formula, space group, method, average volume per atom [Å^3/atom]
Hg4CdTeSe4, I-4m2, r²SCAN+rVV10, 30.0
In2Ir2O7(OH), "P1, triclinic", r2SCAN, 10.9
BaSr2O3, P-3m1, PBE0, 18.4
Tl2Cu2SnTe4, "Ibam, orthorhombic", r²SCAN+rVV10, 29.8
K4MnF6, R-3c, r²SCAN+U, 17.0
Cu4SbP10, "R3m, rhombohedral", r2SCAN, 18.0
MgZnTe2, "P3m1, trigonal", HSE06, 31.4
Ti63Fe, "Fmm2, orthorhombic", r2SCAN, 17.2
Ag2HgSnSeS3, "P1, triclinic", r²SCAN+rVV10, 24.7
Be16Si16BiAs31, "C2, monoclinic", HSEsol, 18.7
YZrSb, "I4/mmm, tetragonal", PBEsol, 24.4
Ni3RuSi4, "Pm, monoclinic", r2SCAN, 12.3
Ba2Sn, Pnma, r2SCAN, 44.5
NiFeGaO4, "P4_122, tetragonal", r2SCAN, 10.2
MoBe, "Cmcm, orthorhombic", r2SCAN, 11.6
Cs2TiO3, "Cmcm, orthorhombic", HSE06, 19.9